compound  symmetry  system  theory  remark  result
rock salt AlN with Sb on 4.17% of the cation sites  -  stress-free, one quasi-random Al46Sb2N48 cell  r²SCAN  the same calculation in r2SCAN+rVV10 missed its lab check  energy relative to the wurtzite phase 442.4 meV per formula unit
cubic Y2O3  Ia-3  Sb-on-Y substitution (Sb_Y), charge +1, spin 1/2, on the Y site with 6 O at a mean 2.28 Å, about C3 symmetry, nucleus: Y with 6 O at 2.23 to 2.40 Å, 3.52 Å from the atom with the most spin, mean of 3 alike  DD-PBE0 on HSE06 geometries  this charge is never the stable one  atomic spin population (Voronoi partitioning) 0.005 electrons
zinc-blende GaP  F-43m  N-on-P substitution next to a P-site vacancy (N_P–V_P), charge 0, spin 1/2, about C1 symmetry, nucleus: P with 4 Ga at 2.34 to 2.44 Å, 2.44 Å from the atom with the most spin  HSE06  this charge is never the stable one; the isotropic part lacks core polarization  isotropic ³¹P hyperfine coupling constant 161 MHz; b(³¹P) (A∥ = a + 2b) 19.8 MHz
zinc-blende ZnS(110), with one H2S for each top Zn, a third of them split into SH and H  -  etch step *Zn + *SH + HCl(g) + H2O(g) → *Zn-Cl + H2O(g) + H2S(g) (HCl turning SH into H2S, with H2O as the proton's relay), 1.22 nm² cell  RPBE//r2SCAN+rVV10  not checked against measurements; includes a rearrangement after desorption; the reference surface relaxed to a lower form  desorption energy of the two gaseous products together -0.78 eV
the reaction Sc(CH3C(O)CHC(CH2)O)(acac)2* → Sc(acac)2* + CH3C(O)CHC(CH2)O* on Sc/Si-terminated ScSi(010) (axes c < a < b)  -  acac: acetylacetonate  harmonic transition-state theory on r2SCAN+rVV10//rev-vdW-DF2  the same calculation in rev-vdW-DF2 missed its lab check on barriers; the saddle has no imaginary mode on a rigid slab  decadic logarithm of the forward rate coefficient in s⁻¹ at 200 °C 2.7; decadic logarithm of the forward rate coefficient in s⁻¹ at 300 °C 4.5; decadic logarithm of the forward rate coefficient in s⁻¹ at 400 °C 5.7; 300 °C reverse rate constant per site at unit coverages, log10(k/s⁻¹) -3.6
additional Br atom in a-Ta36Si14N50  -  in one cell, at the highest saddle of the easiest endless path, with nearby atoms Si 2.23, Si 2.27, Ta 2.72, Ta 2.88, Ta 3.35, Ta 3.38, Ta 3.40 Å away, without zero-point energy  RPBE on rescaled r2SCAN geometries  not checked against measurements; one hop may have a higher saddle; an unconverged hop may be higher; for H in metallic glasses such barriers are mostly above the measured ones; a learned potential made the glass  energy barrier to permeation per permeating atom measured from gas-phase Br2 3.99 eV
hydroxylated α-Al2O3(0001), with 15.3 bridging OH per nm²  -  reaction O-H* + Ga(NMe2)3 → O-Ga(NMe2)2* + HNMe2 (first ligand exchange), 1.37 nm² cell  RPBE//r2SCAN+rVV10  not checked against measurements  reactant adsorption energy (negative if bound) 0.55 eV; reaction energy from separated reactants to separated products at the most favorable site found -0.33 eV
amorphous Ga-Zn oxide (Ga:Zn = 5:1)  -  Zn atom (with a share of the trapped electrons; neighbours O at 1.96, 2.00 and 2.09 Å; nearest metal Ga at 2.45 Å; 3.05 Å from the defect) at interstitial H (charge -1; as a hydroxyl; nearest metals Ga at 2.3 Å, Ga at 2.6 Å, Ga at 2.7 Å, Zn at 3.0 Å and Ga at 3.2 Å)  r²SCAN  a learned potential made the glass; metals trap two of the electrons; includes a lasting rearrangement of the glass  gain ΔNs in sphere-integrated s-state occupation, referenced to the same atom in the defect-free system 0.09
Sb-doped diamond (Fd-3m) with [Sb] = 1.4×10²¹ cm⁻³ (0.781 at.% on C sites)  -  neutral dopants arranged periodically, fixed undoped r2SCAN cell, without spin-orbit interaction  r²SCAN  the same calculation in HSE06 missed its lab check  theoretical band-gap change ΔEg for jellium electron doping of the pure host to the same carrier concentration -0.007 eV; electron optical mass in the jellium-doped pure host at equal carrier density 0.410 m_e; unscreened plasma energy Ep of the undoped host with an equal conduction-electron density on a uniform positive background 2.16 eV
Al6Re  Cmcm  O interstitial next to a Re-site vacancy (O_i–V_Re)  r2SCAN + defect scattering theory  not checked against measurements; only the initial slope, as a whole at.% may add far less; probably only metastable against splitting into two defects  Tr(Δρ0)/(3c) (c → 0) 133 μΩ cm per at.%; dρ_0,a/dc (c → 0) 218 μΩ cm per at.%; specific residual resistivity along the b axis (dilute limit) 89.7 μΩ cm per at.%; Δρ0,c per at.% in the dilute limit 91.0 μΩ cm per at.%
single Ir adatom at a B step (with a triangular microfacet) of fcc Co(111)  -  -  r2SCAN+rVV10  this method missed its lab check on barriers; the adatom is metastable, as it's lower once it enters or rearranges the surface  terrace hopping barrier, upper terrace 0.049 eV; migration barrier along the step bottom, by hopping 0.397 eV; activation energy for hopping down over the step edge, starting at the upper edge 1.241 eV; Ehrlich–Schwoebel barrier for hopping (step-descent saddle energy minus terrace saddle energy) 1.099 eV; descent saddle-point energy for the exchange mechanism, relative to the upper-edge adsorption site 0.025 eV; ΔEES for the exchange mechanism, ETS(descent) − ETS(terrace) -0.116 eV
2-atom Mg nanocluster on the adsorbate-free NiSi(010) surface (Pnma, b the shortest lattice vector)  -  most stable horizontal arrangement  r2SCAN+rVV10  the thin slab distorts; the surface is metastable, as it has a lower form  shortest intracluster Mg–Mg distance 3.22 Å; shortest bond length to surface Ni 2.51 Å; net Bader charge of the cluster 2.89 e; net Hirshfeld spin moment of the cluster 0.0 Bohr magnetons; cluster–support adhesion energy, E_adh (gas-phase cluster fixed in the adsorbed geometry as reference, positive for binding) 5.23 eV